Calculated properties

## monoclinic hafnium(IV) oxide (space group P2₁/c), interstitial Fe atom, charge +3, spin 3/2, about Ci symmetry, nucleus: Hf with 7 O at 2.04 to 2.29 Å, 3.8 Å from the atom with the most spin, mean of 2 alike
PBEsol on HSE06 geometries results
integrated spin magnetization in the atom's Voronoi volume: 0.003 electrons

## 4H-carborundum, Cu at the Si position, 4H polytype, charge 0, spin 3/2, on the hexagonal site of Si, about C3v symmetry, nucleus: Cu with 4 C at 2.01 to 2.02 Å, part of the defect and with the most spin
PBEsol on HSE06 geometries results
integrated spin magnetization in the atom's Voronoi volume: 0.651 electrons

## beta-trisilicon tetranitride, antisite N on the Si sublattice, charge 0, spin 1/2, about C1 symmetry, nucleus: Si with 4 N at 1.71 to 1.79 Å, 2.8 Å from the atom with the most spin
DFT-HSE06 results
integrated spin magnetization in the atom's Voronoi volume: 0.007 electrons
local s-channel spin population (PAW-sphere projection): 0.002 electrons
l = 1 component of the spin population in the atom's PAW sphere: 0.004 electrons
d-orbital spin population in the atom's PAW sphere: 0.002 electrons

## diamond cubic elemental silicon (space group Fd-3m), Fe on a lattice site, charge -1, spin 5/2, about Td symmetry, nucleus: Si with 3 Si at 2.34 Å and 1 Fe at 2.39 Å, 2.39 Å from the atom with the most spin, mean of 4 alike
PBEsol on HSE06 geometries results
remark: not a gapped ground state in this method
integrated spin magnetization in the atom's Voronoi volume: 0.149 electrons

## α-quartz silicon(IV) oxide (space group P3₂21), complex formed by B at the Si position and C at the Si position, charge 0, spin 1/2, about C1 symmetry, nucleus: Si with 4 O at 1.61 to 1.62 Å, 4.08 Å from the atom with the most spin
DD-PBE0 on HSE06 geometries results
integrated spin magnetization in the atom's Voronoi volume: 0.001 electrons

## ZrSiO₄ (zirconium(IV) silicate) (space group I4₁/amd), Zr vacancy, charge +1, spin 1/2, about C1 symmetry, nucleus: Zr with 8 O at 2.00 to 2.38 Å, 2.38 Å from the atom with the most spin
DD-PBE0 on HSE06 geometries results
remark: the state is in doubt
integrated spin magnetization in the atom's Voronoi volume: -0.009 electrons

## rutile titanium(IV) oxide (space group P4₂/mnm), complex formed by Al at the Ti position and the O vacancy, charge 0, spin 1/2, about C1 symmetry, nucleus: Ti with 6 O at 1.86 to 2.04 Å, 2.8 Å from the atom with the most spin
DFT-HSE06 results
integrated spin magnetization in the atom's Voronoi volume: 0.135 electrons
local s-channel spin population (PAW-sphere projection): 0.002 electrons
l = 1 component of the spin population in the atom's PAW sphere: 0.001 electrons
d-orbital spin population in the atom's PAW sphere: 0.135 electrons

## HfZrO4 (space group Pc), La on Hf's site, polar orthorhombic phase, Hf and Zr in alternate (001) planes, charge 0, spin 1/2, about C1 symmetry, nucleus: Hf with 7 O at 2.09 to 2.20 Å, 2.13 Å from the atom with the most spin
PBEsol on HSE06 geometries results
remark: a lower, rearranged state exists; the defect's images may have set the spin's place
integrated spin magnetization in the atom's Voronoi volume: -0.006 electrons